DFT results

1. rhombohedral LuAP (space group R-3c, rhombohedral): DFT-PBE density 8.15 g cm⁻³, ΔE vs. competing phases 79 meV atom⁻¹, cohesive energy Ec 6.59 eV per atom [measured: LuAlO3 (perovskite, Pnma): density = 8.34 g/cm³ (single crystal)]